With r2SCAN+rVV10, we obtain for a short-circuited TiN(111)/Hf₀.₅Zr₀.₅O₂(001)/TiN(111) capacitor with a polar Pca2_1 film and Ti-terminated electrodes (8 cation planes thick, ordered alloy, rock-salt TiN strained to fit the film, abrupt single-domain model, polarization counted from cubic fluorite, with Ta in place of all the outermost cations and 1/2 O added for each outermost cation at its top interface, at the bottom electrode) (remark: this method missed its lab check; includes any change in the interface's bonding) a ΔΦB for electrons (P away from electrode − P toward electrode) of 0.56 eV and an effective screening length of the electrodes of 0.050 Å.
With HSE06 on r2SCAN geometries, we obtain for an O atom (bonded to 3 Ga at 1.84 to 1.90 Å) in In-Ga-Zn oxide (amorphous, 1:4:1 metal atomic ratio) (quenched sample no. 3, free of defects) (remark: such values missed their lab check; a learned potential made the glass; the sign means little, as η is near 1) a NQCC C_Q for ¹⁷O of 5.12 MHz.